formula; symmetry; functional; mean atomic volume [Å³ per atom]
Ca4 S3 Te1; Pm-3m, cubic; r2SCAN; 25.6
Ca2 F2 O2; P-3m1, trigonal; r2SCAN+rVV10; 13.5
N1 Zr2; P42/mnm, tetragonal; r2SCAN; 16.1
chalcopyrite BeSiAs2; I-42d; r2SCAN; 18.9
Ba3 Nb5 O15; P4/mbm, tetragonal; r2SCAN; 13.8
Ga2 Mg1 Te4; I-4, tetragonal; r2SCAN+rVV10; 31.9
Cr1 O4 W1; Cmmm, orthorhombic; r2SCAN; 10.5
Ni6GaSi; P4/mmm; r2SCAN; 10.7
Pr3Re2N6; I4/mmm; r2SCAN; 13.9
F2 O1 V1; Cc, monoclinic; r2SCAN+U; 12.6
TiTaC2; R-3m; r2SCAN; 10.7
Cd4ZnO5; Cmc21; HSE06; 15.3